Crystal; Symmetry; Case; Functional; Remark; Result
YScSe2O6F2; Pm, no. 6; -; DFT (PBEsol); -; hole mass (harmonic mean over directions) 1.762 m_e
VAu; P4/nmm, no. 129; under 16 GPa pressure; MACE-MPA-0 (machine-learned potential); doubtful: it relaxed to a cell whose proportions differ from the given one's by over 8%; volume 14.2 Å³ per atom
LaInSiGe; P3m1, no. 156; -; HSE12; -; volume 24.2 Å³ per atom
Cs2SrCdBr6; Fm-3m; -; PET-MAD-S 1.6 (machine-learned potential); without LO-TO splitting; highest zone-center phonon 180 cm⁻¹